A surface Ti atom (bonded to 5 N, and to Ga of the adsorbate; 0.1 Å below the adsorbate-free surface's top heavy atom) beside the adsorbed product of the step GaEt3 → GaEt2* + Et* on bare TiN(100) (coverage 0.86 per nm²) was studied in r²SCAN+rVV10 (remark: the product may have lower forms), where its shortest bond length Ti-N equals 2.03 Å, its longest bond length Ti-N equals 2.25 Å and its bond length Ti-Ga (to the adsorbate) equals 2.59 Å.